Simulation summary

Formula; Symmetry; System; Method; Result
Sc2AlSi2; No. 127; neutral boron interstitial, 30-atom host supercell, chemical potentials taken from the elemental phases; DFT (PBEsol); formation energy 1.01 eV
HfPt6Ag; P4/mmm; neutral Pt-on-Ag antisite, 32-atom cell; DFT (r2SCAN); density of states within about 0.4 eV of the Fermi level 0.778 states/eV per atom
PtAgCu5Al; No. 160; silver-site lead, sublattice concentration 1/4; DFT (PBEsol); substitution energy 0.60 eV
Ca2La3Sn3; No. 193; neutral lanthanum monovacancy, supercell size: 32 atoms; DFT (PBEsol); density of states within about 0.4 eV of the Fermi level 0.589 states/eV per atom